DFT results

Q: What does WC give for a neutral Hf vacancy defect in hexagonal SnFe$_{3}$Hf$_{2}$ (P6$_{3}$/mmc) (36-atom cell) (remark: doubtful)?
A: The total spin moment m$_{s}$ of the cell is 25.76 Bohr magnetons.

Q: What does PBEsol+SOC give for Cr at the Sb position (site 3 of 3) in trigonal SbTe (P$\bar{3}$m1) (1 in 18)?
A: The total spin moment m$_{s}$ of the cell is 2.982 Bohr magnetons, the maximum site-projected spin moment is 3.327 Bohr magnetons and the maximum on-site orbital magnetic moment (absolute value) is 0.011 Bohr magnetons.

Task: estimate the r2SCAN result for a neutral H interstitial in Rb2Pt3S4 (Fmmm) (36-atom cell).
Answer: total spin moment m$_{s}$ of the cell 1 Bohr magnetons and maximum site-projected spin moment 0.281 Bohr magnetons

Task: estimate the HSE06 result for P substituting for N in Co8N (Fm-3m) (1 in 4).
Answer: total spin moment m$_{s}$ of the cell 56.63 Bohr magnetons and maximum site-projected spin moment 2.144 Bohr magnetons

Q: What does EV93 give for Fe at the Cd position in zinc blende CdTe (F$\bar{4}$3m) (1 in 16)?
A: The total spin moment m$_{s}$ of the cell is 3.999 Bohr magnetons and the maximum site-projected spin moment is 3.281 Bohr magnetons.

Task: estimate the LDA result for a neutral Ti vacancy defect in monoclinic TiLu$_{2}$MgO$_{6}$ (P2$_{1}$/c) (40-atom cell).
Answer: total spin moment m$_{s}$ of the cell 4 Bohr magnetons and maximum site-projected spin moment 0.462 Bohr magnetons

Task: estimate the r2SCAN result for a neutral Cu vacancy defect in orthorhombic PtCuCaO$_{4}$ (Imma) (28-atom cell) (remark: doubtful: the moment doesn't fit the electron count, so bands are partly filled on this k-mesh).
Answer: total spin moment m$_{s}$ of the cell 1.354 Bohr magnetons and maximum site-projected spin moment 0.620 Bohr magnetons

Task: estimate the PBEsol result for Cu at the Co position (next to 5 Co, 1 Ru and 8 Si) in tetragonal Co$_{4}$RuSi$_{5}$ (P4/mmm) (1 in 16) (remark: doubtful).
Answer: total spin moment m$_{s}$ of the cell 2.225 Bohr magnetons

Task: estimate the PBEsol result for a neutral V-on-Ac antisite in AcZn2VN4 (I-42m) (32-atom cell).
Answer: total spin moment m$_{s}$ of the cell 2 Bohr magnetons and maximum site-projected spin moment 1.196 Bohr magnetons

Task: estimate the PBEsol+SOC result for Au substituting for Si in SrSiO3 (Pm-3m) (1 in 8).
Answer: total spin moment m$_{s}$ of the cell 0.974 Bohr magnetons, maximum site-projected spin moment 0.461 Bohr magnetons and maximum on-site orbital magnetic moment (absolute value) 0.158 Bohr magnetons

Task: estimate the PBEsol result for vanadium at the Zn position in wurtzite ZnS (1 in 24).
Answer: total spin moment m$_{s}$ of the cell 3 Bohr magnetons and maximum site-projected spin moment 2.244 Bohr magnetons

Q: What does PBEsol give for a neutral P vacancy defect (site 1 of 6) in trigonal Al$_{3}$GaIn$_{2}$P$_{6}$ (P3m1) (36-atom cell) (remark: doubtful)?
A: The total spin moment m$_{s}$ of the cell is 0.250 Bohr magnetons and the maximum site-projected spin moment is 0.029 Bohr magnetons.

Q: What does PBEsol give for a neutral native Rb interstitial in trigonal TiLiRb$_{2}$Cl$_{6}$ (P$\bar{3}$m1) (30-atom cell)?
A: The total spin moment m$_{s}$ of the cell is 4 Bohr magnetons and the maximum site-projected spin moment is 1.040 Bohr magnetons.

Task: estimate the LDA result for I substituting for Te (site 2 of 2) in W2S2SeTe (P3m1) (1 in 6) (remark: doubtful).
Answer: total spin moment m$_{s}$ of the cell 0.000 Bohr magnetons and maximum site-projected spin moment 0.000 Bohr magnetons

Task: estimate the r2SCAN+D3(BJ)-ATM result for Ir at the Pt position in monoclinic AgPtO$_{2}$ (C2/m) (1 in 6).
Answer: total spin moment m$_{s}$ of the cell 0.982 Bohr magnetons and maximum site-projected spin moment 0.376 Bohr magnetons

Q: What does PBEsol give for a neutral Rb vacancy defect (next to 1 Au and 5 I) in tetragonal AuRb$_{3}$I$_{2}$ (I4/mmm) (30-atom cell)?
A: The total spin moment m$_{s}$ of the cell is 0.994 Bohr magnetons and the maximum site-projected spin moment is 0.215 Bohr magnetons.